Within r2SCAN ΔSCF on r2SCAN+rVV10 geometries, a surface Cu atom (bonded to O and H, and to C of the adsorbate; 0.7 Å below the adsorbate-free surface's top heavy atom) beside reacted SiH2(NHtBu)2 (split into C8H21N2Si (on Cu and O) and OH (with O from the slab, with no bond to the surface)) on clean (111) surface of Cu2O (coverage = 0.81/nm2) (remark: its lab check passed, but had no case like this; another termination may be more stable; the surface is metastable, as it has a lower form; includes a rearrangement of the slab; other products may be lower; less sure for a transition metal in a compound) is found to have a Cu 2p3/2 binding energy shift relative to the substrate peak of 0.23 eV, a Cu 2p3/2 XPS shift due to initial-state effects, measured from the substrate's own peak of -0.23 eV and a final-state contribution to the Cu 2p3/2 core-level shift relative to the substrate peak of 0.46 eV.